Simulation summary

ordered Ga₀.₈₇₅Al₀.₁₂₅As (space group F4̄3m, No. 216), vanadium replacing aluminum, an ordered alloy / hybrid DFT (HSE06) / nearest-neighbor V-As distance (charge state -1) 2.49 Å / off-center distance of the V dopant, charge state -1 0.12 Å